{"compound": "Sc₃TeSe₂", "space_group": "#164", "method": "PBE+D3(BJ)", "E_f [eV per atom]": -1.35}
{"compound": "W₂TiVO₈ (tungsten titanium vanadium oxide)", "space_group": "#35", "method": "DFT (LDA)", "remark": "doubtful: it includes the strain energy of another functional's geometry", "E_f [eV per atom]": -2.66}
{"compound": "NaBiRu2O6", "space_group": "P4mm", "method": "DFT (PBE)", "E_f [eV per atom]": -1.06}
{"compound": "Ga₅P₄As", "space_group": "#160", "method": "PET-MAD-S 1.6 (machine-learned potential)", "E_f [eV per atom]": -0.50}
{"compound": "intermetallic Cu₂CoGa", "space_group": "#225", "method": "PET-OMat-S (machine-learned potential)", "E_f [eV per atom]": 0.04}
{"compound": "BaSrPb₂O₆ (barium strontium lead oxide)", "space_group": "#44", "method": "DFT (PBEsol)", "E_f [eV per atom]": -1.82}
{"compound": "intermetallic W₆PtAg", "space_group": "#200", "method": "PET-OMat-S (machine-learned potential)", "E_f [eV per atom]": 0.29}
{"compound": "Ga2AsSb", "space_group": "P3m1", "method": "DFT (r2SCAN)", "E_f [eV per atom]": -0.29}
{"compound": "Li₄NbO₄ (lithium niobium oxide)", "space_group": "#87", "method": "DFT (PBEsol)", "E_f [eV per atom]": -2.21}
{"compound": "ZrSiC₂", "space_group": "#160", "method": "DFT (PBE)", "remark": "doubtful: it includes the strain energy of another functional's geometry", "E_f [eV per atom]": 0.00}
{"compound": "TaNbSi2", "space_group": "R-3m", "method": "WC", "remark": "doubtful: it includes the strain energy of another functional's geometry", "E_f [eV per atom]": -0.17}
{"compound": "InHgO (indium mercury oxide)", "space_group": "#67", "method": "DFT (PBE)", "E_f [eV per atom]": -0.12}
{"compound": "Au₆SbAsO₈", "space_group": "#195", "method": "MACE-MPA-0 (machine-learned potential)", "E_f [eV per atom]": -0.30}
{"compound": "Al₂TeSe", "space_group": "#160", "method": "optB86b-vdW", "E_f [eV per atom]": -0.52}
{"compound": "WTaCN", "space_group": "#160", "method": "WC", "remark": "doubtful: it includes the strain energy of another functional's geometry", "E_f [eV per atom]": -0.42}
{"compound": "Ge3Si", "space_group": "R3m", "method": "DFT (PBEsol)", "E_f [eV per atom]": 0.02}